Simulation summary

YNi4Si2 (I4/mcm); r2SCAN; total magnetic moment per atom: 0.00 Bohr magnetons per atom
orthorhombic Mo<sub>2</sub>VNbB<sub>4</sub> (Amm2, #38); r2SCAN; total magnetic moment per atom: 0.00 Bohr magnetons per atom
LaGdC4 (Cmmm); r2SCAN; total magnetic moment per atom: 0.00 Bohr magnetons per atom
Th2Sb (I4/mmm); r2SCAN; total magnetic moment per atom: 0.00 Bohr magnetons per atom
tetragonal Mn<sub>2</sub>WB (I4/mcm, #140); r2SCAN; total magnetic moment per atom: 0.00 Bohr magnetons per atom
tetragonal ferric antimonate (I4<sub>1</sub>md, #109); r²SCAN+U; total magnetic moment per atom: 0.00 Bohr magnetons per atom
Pa2V (P6/mmm); r2SCAN; total magnetic moment per atom: 0.00 Bohr magnetons per atom
MgOsSi (I4mm); r2SCAN; total magnetic moment per atom: 0.00 Bohr magnetons per atom
tetragonal FeCu<sub>3</sub>Sr<sub>2</sub>Ba<sub>2</sub>O<sub>8</sub> (P-4m2, #115); r2SCAN; total magnetic moment per atom: 0.00 Bohr magnetons per atom
trigonal Ti<sub>2</sub>SbTe (P-3m1, #164); r2SCAN; total magnetic moment per atom: 0.00 Bohr magnetons per atom
YNiPt2 (R-3m); r2SCAN; total magnetic moment per atom: 0.14 Bohr magnetons per atom
Cs₂ZnSiS₄ (C2); HSE06; total magnetic moment per atom: 0.00 Bohr magnetons per atom
orthorhombic HgTlI<sub>3</sub> (Pnma, #62); r²SCAN+rVV10; total magnetic moment per atom: 0.00 Bohr magnetons per atom
monoclinic Cu<sub>2</sub>O<sub>2</sub>HF (Cc, #9); r2SCAN; total magnetic moment per atom: 0.00 Bohr magnetons per atom
rhombohedral SnCdLa<sub>2</sub>O<sub>6</sub> (R3, #146); r2SCAN; total magnetic moment per atom: 0.00 Bohr magnetons per atom
tetragonal NH<sub>4</sub>ClO<sub>2</sub> (P-42<sub>1</sub>m, #113); r²SCAN+D4; total magnetic moment per atom: 0.00 Bohr magnetons per atom
Cs2Ni3S2 (R-3m); r2SCAN; total magnetic moment per atom: 0.29 Bohr magnetons per atom
orthorhombic HfBa<sub>2</sub>OF<sub>6</sub> (Cmcm, #63); r2SCAN; total magnetic moment per atom: 0.00 Bohr magnetons per atom
o-dysprosium manganite; r2SCAN (remark: 4f moments left out); total magnetic moment per atom: 0.00 Bohr magnetons per atom
rhombohedral scandium monoboride (R-3m, #166); PBE; total magnetic moment per atom: 0.00 Bohr magnetons per atom
monoclinic SnCoBr<sub>5</sub>F (P2<sub>1</sub>, #4); r2SCAN; total magnetic moment per atom: 0.00 Bohr magnetons per atom
cubic CuCsSO<sub>4</sub> (F-43m, #216); r2SCAN; total magnetic moment per atom: 0.00 Bohr magnetons per atom
orthorhombic PbCd<sub>2</sub>Zr<sub>4</sub> (Cmmm, #65); r2SCAN; total magnetic moment per atom: 0.00 Bohr magnetons per atom
YHf2NbO8 (C2); r2SCAN; total magnetic moment per atom: 0.00 Bohr magnetons per atom